TiB2 (titanium boride) in P6/mmm, Zn hopping between interstitial positions by DFT (r2SCAN) (remark: not checked against measurements; may not be converged with the cell's size) → transition-state solution energy of Zn, highest saddle, vs. elemental bulk Zn 10.80 eV
Zr in P6_3/mmc, Cr hopping between interstitial positions by optB86b-vdW on r²SCAN geometries (remark: not checked against measurements) → transition-state solution energy of Cr, highest saddle, vs. elemental bulk Cr 2.13 eV